| compound | system | method | remark | result |
|---|---|---|---|---|
| clean NiSi(010) surface (indexed in Pnma with b as the shortest axis) | surface Ni atom (bonded to 4 Si, and to Cl and Mo of the adsorbate; 0.3 Å above the adsorbate-free surface's top heavy atom) beside intact adsorbed MoOCl4, coverage 0.89 × 10¹⁴ cm⁻² | r2SCAN ΔSCF on r2SCAN+rVV10 geometries | its lab check passed, but had no case like this; the thin slab distorts; the surface is metastable, as it has a lower form; its calibration, in a metal, may not carry over; at best metastable, as a reacted form is lower | core-level Ni 2p3/2 binding energy (from the Fermi level, calibrated to one measured line) 852.98 eV |
| NiAl(110) (clean surface) | surface Ni atom (bonded to 6 Al and 4 Ni, and to Mg of the adsorbate; 0.1 Å below the adsorbate-free surface's top heavy atom; one of 2 alike) beside intact adsorbed MgCp2, coverage 1.08 × 10¹⁴ cm⁻² | r2SCAN ΔSCF on r2SCAN+rVV10 geometries | its lab check passed, but had no case like this; partly dissociated, with a bond stretched by over 18% | core-level Ni 2p3/2 binding energy (from the Fermi level, calibrated to one measured line) 852.69 eV; core-level Ni 2p3/2 binding-energy shift (relative to the substrate's own line) -0.18 eV; initial-state part of the Ni 2p3/2 shift (relative to the substrate's own line) -0.16 eV; final-state (screening) part of the Ni 2p3/2 shift (relative to the substrate's own line) -0.02 eV |